Calculated properties

Calculations on the gas-phase ion-pair formation e⁻ + BMe2Br → BMe2⁺ + Br⁻ + e⁻ with r²SCAN-D4//ωB97X-D3(BJ) (remark: not checked against measurements) yield a thermochemical reaction threshold ΔE(0 K) of 7.25 eV.
With ωB97M-V//r²SCAN+rVV10, we obtain for the reaction Sn(py)* + 4 F* → Sn vacancy + SnF4(py)(g) (py = pyridine) at a top Sn atom (originally bonded to 6 F) on (001) SnF4 (A = 1.65 nm² per surface cell) (remark: not checked against measurements) a ΔE_des of the etch product of 4.79 eV.